wurtzite GaN (P63mc), Ca on Ga's site next to In on Ga's site, charge 0, spin 1/2, about C1 symmetry, nucleus: Ga with 4 N at 1.92 to 1.95 Å, 1.95 Å from the atom with the most spin by PBEsol on HSE06 geometries (remark: the isotropic part lacks core polarization) -> Fermi contact term for ⁶⁹Ga -55.6 MHz, dipolar hyperfine coupling T(⁶⁹Ga) (A∥ = A$_{iso}$ + 2T) 2.24 MHz